Calculated properties

As1 C2 Ho4 (Cmcm); DFT (r2SCAN) (remark: 4f moments left out; the magnetic order is undecided); magnetic moment 0.14 μB per atom
Cu2 Er2 In1 (P4/mbm); DFT (r2SCAN) (remark: 4f moments left out); magnetic moment 0.00 μB per atom